DFT results

Formula  Symmetry  Case  Method  Remark  Specific surface energy [J/m²]
LiAlS2  R3m  (11-20) surface, 5.7 Å film  PET-OMAD-S (machine-learned potential)  -  0.46
Al3InAsSb3  R3m  (11-20) surface, 17.3 Å film  r²SCAN  -  0.96
KPtS$_6$I  P312  (11$\bar{2}$0) surface, 9.2 Å thick  LDA  doubtful: it includes the strain energy of another functional's geometry  0.24
chalcopyrite ZnSnP$_2$  I$\bar{4}$2d  (110) surface, 3.9 Å thick  LDA  -  0.77